First-principles data

lead chromium sulfide Pb15CrS32 in I4, tetragonal
functional: HSE06
calculated band gap: 0.82 eV

tribasic lead sulfate (Pb4O2(SO4)(OH)2)
functional: HSE06
calculated band gap: 3.70 eV

lanthanum gold niobium oxide La12AuNb3O28 in Pm, monoclinic
functional: HSE06
calculated band gap: 2.74 eV

Ga2 O7 Si2 in C2/m, monoclinic
functional: evGW0
calculated band gap: 7.16 eV

Cr4 Gd4 O20 Si1 in I41/amd, tetragonal
functional: HSE06
calculated band gap: 3.19 eV

F8 S1 in C2/m, monoclinic
functional: DD-r2SCANH
calculated band gap: 12.25 eV

ordered AgAu2Ga1.5Al1.5O6 in P2/m, monoclinic
functional: HSE06
calculated band gap: 1.93 eV

B2 Cs2 Ga2 O7 in P-31c, trigonal
functional: HSE06
calculated band gap: 5.57 eV

copper zinc titanium sulfide Cu2ZnTiS4 in I-42m, tetragonal
functional: HSE06
calculated band gap: 1.64 eV

TaNiAl in F-43m
functional: HSE06
calculated band gap: 0.21 eV

Be2 Ga1 N5 Si2 in P21, monoclinic
functional: HSE06
calculated band gap: 5.93 eV

intermetallic MoRu2 in P63/mmc, hexagonal
functional: r2SCAN
calculated band gap: 0.00 eV

aluminum fluoride Al3F11 in P21/c, monoclinic
functional: HSE06
calculated band gap: 6.96 eV

CoNi2Zn in P4/mmm
functional: r2SCAN
calculated band gap: 0.00 eV

Ba3BiO5 in P21/c
functional: HSE06
calculated band gap: 0.82 eV

Ba1 Bi1 Cs1 O6 Te1 in F-43m, cubic
functional: r2SCAN
calculated band gap: 1.95 eV

Li12Ag12Cu10Te3I32 in P2
functional: r2SCAN+rVV10
calculated band gap: 0.00 eV

Sr2CaNi4 in R-3m
functional: r2SCAN+rVV10
calculated band gap: 0.00 eV

ordered HfGe0.5Si0.5O4 in C2/m, monoclinic
functional: HSE06
calculated band gap: 6.74 eV

Al2 As1 Cu3 P12 Si5 Zn1 in I-4, tetragonal
functional: DD-r2SCANH with spin-orbit coupling
calculated band gap: 1.36 eV

lithium magnesium indium sulfide LiMg4InS6 in C2/m, monoclinic
functional: HSE06
calculated band gap: 2.93 eV

π-SnS
functional: HSE06
calculated band gap: 1.94 eV
lab value: SnS (cubic, P213): optical gap 1.51 eV (film, Cu-doped, chemical bath deposited)

Ac2 Al2 Ba1 O9 Ti1 in P3m1, trigonal
functional: DD-r2SCANH with spin-orbit coupling
calculated band gap: 5.20 eV

potassium indium chloride KIn3Cl4 in R3m, rhombohedral
functional: G0W0 with spin-orbit coupling
calculated band gap: 2.85 eV